{"compound": "SiOCH model surface of methylated a-SiO2 (2.8 Si-CH3/nm², 1.4 OH/nm²)", "system": "reaction O-H* + SiMe(NMe2)3 → O-SiMe(NMe2)2* + HNMe2 (SiMe(NMe2)3 = tris(dimethylamino)(methyl)silane), 10 Pa gas pressure, 1.45 nm² cell", "method": "transition-state theory on HSE06-D3(BJ)//r2SCAN+rVV10", "remark": "r2SCAN+rVV10 missed its lab check on sticking probabilities; one patch of a glass that a learned potential made; the slab may have a lower form", "log10 of the net rate per site in s⁻¹ at 150 °C, for this reaction in the absence of competing ones": -2.1, "log10 of the net rate per site in s⁻¹ at 250 °C, for this reaction in the absence of competing ones": -2.4, "log10 of the net rate per site in s⁻¹ at 350 °C, for this reaction in the absence of competing ones": -2.6, "log10 of the net rate per site in s⁻¹ at 450 °C, for this reaction in the absence of competing ones": -2.8}
{"compound": "amorphous Si3N4 with 4.3 NH2 and 4.3 NH per nm²", "system": "reaction [C7H5O2]* + Ru(tmm)(CO)3 → [C7H5O2]Ru(tmm)(CO)2* + CO (Ru(tmm)(CO)3 = tricarbonyl(trimethylenemethane)ruthenium) at a full inhibitor layer of benzoic acid (bound by PhCOOH + NH2* → C7H5O2* + NH3; 4.3 per nm²), less one molecule per cell,, 1.16 nm² cell, gas at 10 Pa", "method": "transition-state theory on HSE06-D3(BJ)//r2SCAN+rVV10", "remark": "not checked against measurements; its edge-sharing tetrahedra may be unusually reactive; one patch of a glass that a learned potential made; the slab has a lower form; with estimated vibrations", "log10 of the net rate per site in s⁻¹ at 150 °C, for this reaction in the absence of competing ones": -17.3, "log10 of the net rate per site in s⁻¹ at 250 °C, for this reaction in the absence of competing ones": -14.0, "log10 of the net rate per site in s⁻¹ at 350 °C, for this reaction in the absence of competing ones": -11.8}
{"compound": "amorphous HfO2 with 6.7×10¹⁴ OH/cm²", "system": "reaction O-H* + HfCl4 → O-HfCl3* + HCl at a full inhibitor layer of 3-hexyne (bound by hexyne + H* → C6H11*; 2.5 per nm²), 10 Pa gas pressure, 1.19 nm² cell", "method": "transition-state theory on optB88-vdW//r2SCAN+rVV10", "remark": "not checked against measurements; includes a rearrangement of the surface; one patch of a glass that a learned potential made; with estimated vibrations", "log10 of the net rate per site in s⁻¹ at 150 °C, for this reaction in the absence of competing ones": 0.3, "log10 of the net rate per site in s⁻¹ at 250 °C, for this reaction in the absence of competing ones": 2.3, "log10 of the net rate per site in s⁻¹ at 350 °C, for this reaction in the absence of competing ones": 2.0}
{"compound": "clean (110) surface of tungsten", "system": "reaction Ru(chd)(CO)3 → Ru(chd)(CO)2* + CO* (Ru(chd)(CO)3 = tricarbonyl(1,3-cyclohexadiene)ruthenium), 10 Pa gas pressure, 1.13 nm² cell", "method": "transition-state theory on optB88-vdW//r2SCAN+rVV10", "remark": "r2SCAN+rVV10 missed its lab check on sticking probabilities; the product can fall back, so it assumes a further step that takes 1 s", "log10 of the net rate per site in s⁻¹ at 150 °C, for this reaction in the absence of competing ones": 3.0, "log10 of the net rate per site in s⁻¹ at 250 °C, for this reaction in the absence of competing ones": 2.6, "log10 of the net rate per site in s⁻¹ at 350 °C, for this reaction in the absence of competing ones": 2.2, "log10 of the net rate per site in s⁻¹ at 450 °C, for this reaction in the absence of competing ones": 2.0}
{"compound": "amorphous Al2O3 with 7.2×10¹⁴ OH/cm²", "system": "reaction Mo(CO)6 → Mo(CO)5* + CO at a full inhibitor layer of benzotriazole (bound by benzotriazole + OH* → C6H4N3* + H2O; 3.6 per nm²), less one molecule per cell,, 10 Pa gas pressure, 1.11 nm² cell", "method": "transition-state theory on ωB97M-V//r2SCAN+rVV10", "remark": "not checked against measurements; one patch of a glass that a learned potential made; the slab has a lower form; with estimated vibrations", "log10 of the net rate per site in s⁻¹ at 150 °C, for this reaction in the absence of competing ones": -7.2, "log10 of the net rate per site in s⁻¹ at 250 °C, for this reaction in the absence of competing ones": -5.9, "log10 of the net rate per site in s⁻¹ at 350 °C, for this reaction in the absence of competing ones": -5.1}
{"compound": "clean (0001) surface of ruthenium", "system": "reaction MoO2Br2 → MoOBr2* + O*, 10 Pa gas pressure, 1.01 nm² cell", "method": "transition-state theory on rev-vdW-DF2//r2SCAN+rVV10", "remark": "this method missed its lab check on sticking probabilities; a higher saddle may lie on the way; a lower path may exist; a structure isn't fully relaxed; other bonds change too; the adsorbed molecule has a nearly broken bond; the product can fall back, so it assumes a further step that takes 1 s; with estimated vibrations", "log10 of the net rate per site in s⁻¹ at 150 °C, for this reaction in the absence of competing ones": -4.2, "log10 of the net rate per site in s⁻¹ at 250 °C, for this reaction in the absence of competing ones": -2.3, "log10 of the net rate per site in s⁻¹ at 350 °C, for this reaction in the absence of competing ones": -1.9, "log10 of the net rate per site in s⁻¹ at 450 °C, for this reaction in the absence of competing ones": -1.6}